First-principles data

Q: What does DFT (r2SCAN) give for AlCu3La2Zn4 (P-4m2)?
A: The avg. Bader vol. (La) is 22.5 Å³, the avg. Bader vol. (Cu) is 17.8 Å³, the avg. Bader vol. (Zn) is 18.5 Å³ and the avg. Bader vol. (Al) is 13.8 Å³.

Task: estimate the DFT (r2SCAN) result for ScZn (Pnma).
Answer: avg. Bader vol. (Sc) 12.7 Å³ and avg. Bader vol. (Zn) 24.0 Å³

Task: estimate the r2SCAN+rVV10 result for C32H26N2O4 (P-1).
Answer: avg. Bader vol. (C) 8.9 Å³, avg. Bader vol. (H) 6.4 Å³, avg. Bader vol. (O) 17.8 Å³ and avg. Bader vol. (N) 10.8 Å³

Task: estimate the r2SCAN+rVV10 result for C26H32N4O8Zn (P-1).
Answer: avg. Bader vol. (N) 10.2 Å³, avg. Bader vol. (H) 5.6 Å³, avg. Bader vol. (Zn) 9.2 Å³, avg. Bader vol. (C) 8.6 Å³ and avg. Bader vol. (O) 16.6 Å³

Task: estimate the DFT (r2SCAN) result for MnMoTiW (F-43m).
Answer: avg. Bader vol. (Ti) 9.6 Å³, avg. Bader vol. (W) 18.1 Å³, avg. Bader vol. (Mo) 16.9 Å³ and avg. Bader vol. (Mn) 13.5 Å³

Task: estimate the DFT (r2SCAN) result for Ge6N11Y3 (P4bm).
Answer: avg. Bader vol. (Y) 14.3 Å³, avg. Bader vol. (Ge) 8.7 Å³ and avg. Bader vol. (N) 15.8 Å³

Q: What does DFT (r2SCAN) give for La2NaO6Rh (P21/c)?
A: The avg. Bader vol. (Na) is 7.0 Å³, the avg. Bader vol. (La) is 18.2 Å³, the avg. Bader vol. (Rh) is 9.9 Å³ and the avg. Bader vol. (O) is 13.2 Å³.

Q: What does DFT (r2SCAN) give for RhSc2Zn16 (R3m)?
A: The avg. Bader vol. (Sc) is 12.8 Å³, the avg. Bader vol. (Rh) is 18.7 Å³ and the avg. Bader vol. (Zn) is 14.9 Å³.

Q: What does r2SCAN+U give for antifluorite CoLi6O4?
A: The avg. Bader vol. (Li) is 2.9 Å³, the avg. Bader vol. (Co) is 11.9 Å³ and the avg. Bader vol. (O) is 17.1 Å³.

Task: estimate the DFT (r2SCAN) result for Ge2IrRuY (I-4m2).
Answer: avg. Bader vol. (Y) 15.3 Å³, avg. Bader vol. (Ru) 18.6 Å³, avg. Bader vol. (Ir) 21.6 Å³ and avg. Bader vol. (Ge) 16.1 Å³

Task: estimate the DFT (r2SCAN) result for B2Co5Sm2 (Cmcm).
Answer: avg. Bader vol. (Sm) 16.3 Å³, avg. Bader vol. (Co) 12.8 Å³ and avg. Bader vol. (B) 8.4 Å³

Task: estimate the DFT (r2SCAN) result for Au6CaMg (Pmm2).
Answer: avg. Bader vol. (Ca) 11.5 Å³, avg. Bader vol. (Mg) 5.8 Å³ and avg. Bader vol. (Au) 21.8 Å³